Calculated properties

compound & symmetry & system & functional & result \\
\hline
ZrAu & P4/nmm, tetragonal & - & LDA & density of states within about 0.2 eV of the Fermi level 0.520 states/eV per atom; mean Fermi velocity 5.180 10⁵ m/s \\
ScPt2In & I-4m2, tetragonal & - & LDA & density of states within about 0.2 eV of the Fermi level 0.360 states/eV per atom; mean Fermi velocity 6.003 10⁵ m/s \\
PtRh3 & Cmmm, orthorhombic & same cell size and shape as PtPd3 & optPBE-vdW & density of states within about 0.2 eV of the Fermi level 1.856 states/eV per atom; mean Fermi velocity 3.437 10⁵ m/s \\
famatinite Cu3SbS4 & - & ε_biax = +0.8% in the (100) plane & WC & density of states within about 0.2 eV of the Fermi level 0.209 states/eV per atom \\